formula  space group  functional  result
Ca₆Se₅  #12  HSE06 hybrid DFT  mean Se–neighbor distance (6 nearest neighbors) 2.961 Å
Ag₃Tl₃Te₄Se₂  #12  r2SCAN meta-GGA  mean Se–neighbor distance (6 nearest neighbors) 2.920 Å; mean Te–neighbor distance (6 nearest neighbors) 3.040 Å
AcLaTl2Se4  P2/m  HSE06 hybrid DFT  mean Se–neighbor distance (6 nearest neighbors) 3.236 Å